{"compound": "Au₃Cu", "space_group": "P4/mmm, No. 123", "system": "cadmium-on-copper substitution, sublattice concentration 1/8", "method": "GGA-PBEsol", "DOS within ~0.4 eV of EF [states/eV per atom]": 0.291}
{"compound": "BaCaZr2O6", "space_group": "Imm2", "system": "(100) surface, 8.8 Å film", "method": "GGA-PBEsol", "calculated Eg^dir [eV]": 3.555}
{"compound": "HfPtS4", "space_group": "C2/m", "system": "neutral Pt vacancy, 36-atom cell, from the pure elements", "method": "MACE-MPA-0+D3(BJ) (machine-learned potential)", "E_form [eV]": 2.80}
{"compound": "LiNbO3", "space_group": "C2/c", "system": "(001) surface, 9.8 Å film", "method": "HSEsol", "EA [eV]": 3.11, "experiment": "LiNbO3 (R3c): electron affinity = 1.5 eV"}
{"compound": "SiSn (010) surface", "space_group": "Cm, No. 8", "system": "d_slab = 4.2 Å, hydrogen termination", "method": "r²SCAN", "surface energy γ relative to the bulk crystal and gas-phase H₂ [J/m²]": 0.252}
{"compound": "Al2NP", "space_group": "P3m1", "system": "(11-20) surface, 5.2 Å film", "method": "GGA-PBE", "E_vac − E_VBM [eV]": 5.38}
{"compound": "NaLi₂Ga₃S₃Se₃", "space_group": "P31m, No. 157", "method": "GGA-PBE", "transverse elastic wave velocity in the polycrystal [km/s]": 2.291, "elastic Debye temperature θD [K]": 284.6}
{"compound": "K₃NbSe₄", "space_group": "R3c, No. 161", "method": "GGA-PBEsol", "me* [m₀]": 1.03}